Task: estimate the PBE0-D3(BJ)//ωB97X-D3(BJ) result for the gas-phase dissociative electron attachment e⁻ + GaMe(Me-amd) → Ga(Me-amd)⁻ (rearranged) + CH3 (Me-amd: N,N'-dimethylacetamidinato) (remark: not checked against measurements).
Answer: 0 K thermochemical threshold energy 1.47 eV